DFT-PBEsol predicts that WPt₅Al₄ in P4/mmm has an electronic DOS in a window of about ±0.2 eV centered on the Fermi energy of 0.526 states/eV per atom, a modulus of rigidity (Hill average) of 67.53 GPa, a VRH-averaged elastic modulus E of 184.2 GPa, an elastic stiffness constant C11 of 315.4 GPa, an elastic stiffness constant C12 of 150.3 GPa and an elastic stiffness constant C13 of 204.8 GPa.